DFT results

lead zirconium titanium oxide (Pb3ZrTi2O9) [P4mm] by DFT (PBE) → hole mass (harmonic mean over directions) 0.608 m_e
Pb3CdSSe3 [R3m], (0001)-plane biaxial strain: +1% by DFT (PBE) → hole mass (harmonic mean over directions) 0.224 m_e, energy relative to the unstrained cell 1.345 meV/atom, mean in-plane stress, positive in tension 0.743 GPa
gallium lutetium oxide (GaLu3O6) [R3] by DFT (PBE) (remark: doubtful) → hole mass (harmonic mean over directions) 1.141 m_e
CePbAl2O6 [R32], -2.4% biaxial strain in the (0001) plane by DFT (PBE) → hole mass (harmonic mean over directions) 1.606 m_e, energy relative to the unstrained cell 17.52 meV/atom, mean in-plane stress, positive in tension -10.52 GPa
BiTeF [P6_3mc] by DFT (PBEsol) → hole mass (harmonic mean over directions) 0.404 m_e
Mo4S3Se4Te [P3m1] by rev-vdW-DF2 → hole mass (harmonic mean over directions) 1.132 m_e
Sn4S3Se [Imm2] by DFT (PBE) (remark: doubtful: the gap is so narrow that the bands may be inverted) → hole mass (harmonic mean over directions) 0.110 m_e
strontium titanium tin oxide (Sr2TiSnO6) [P4/mmm], sheared by +3.38% between the [001] and [100] axes by TPSS (remark: doubtful) → hole mass (harmonic mean over directions) 1.119 m_e
GeSi3O8 [C2] by RPBE → hole mass (harmonic mean over directions) 2.463 m_e
h-BN [P6_3/mmc], (0001)-plane biaxial strain: -1% by DFT (r2SCAN) (remark: doubtful) → hole mass (harmonic mean over directions) 1.221 m_e
alpha-NaN3, at 4.5 GPa by PBEsol+D3(BJ) → hole mass (harmonic mean over directions) 2.293 m_e
lutetium yttrium indium oxide (LuYIn2O6) [Imm2] by DFT (r2SCAN) → hole mass (harmonic mean over directions) 1.337 m_e
yttrium scandium aluminum oxide (Y2ScAlO6) [P-6m2], using the La2ScAlO6 cell parameters by AM05 → hole mass (harmonic mean over directions) 1.258 m_e
lead tin oxide (PbSnO2), isolated sheet, ε_biax = +3.2% in plane by GLLB-SC → hole mass (harmonic mean over directions) 4.394 m_e
TiSiO4 [P-6m2] by DFT (PBE) (remark: doubtful) → hole mass (harmonic mean over directions) 1.707 m_e
Au2BiS3 [P21/c] by DFT (PBE) → hole mass (harmonic mean over directions) 0.789 m_e